Calculated properties

formula; system; theory; remark; core-level As 3d binding-energy shift (relative to the perfect crystal) [eV]
GaAs; vacancy-Zn pair (VAs–ZnGa), charge +2, atom: As with 1 Zn at 2.38 Å and 3 Ga at 2.43 to 2.46 Å, 2.4 Å from the defect; PBEsol ΔSCF on r²SCAN geometries; "such values missed their lab check; one k-point can split like atoms by about 0.3 eV"; 0.20